Calculations on the (0001) surface of CrSn2 (space group P6422) (7.4 Å film) with DFT-PBEsol yield a net spin moment of 1.10 μB per atom. With DFT-PBE, we obtain for a (110) film of LaC2 (about 14 Å thick, with Ce for the outermost La) a net spin moment of 0.13 μB per atom. Calculations on CoFe (1 0 0) (space group Cmmm, No. 65) (film thickness 9.9 Å) with DFT (LDA) yield a net spin moment of 2.24 μB per atom. Calculations on the (111) surface of L12 Fe3Ga (space group Pm-3m) (6.2 Å film) with DFT-PBEsol yield a net spin moment of 1.76 μB per atom.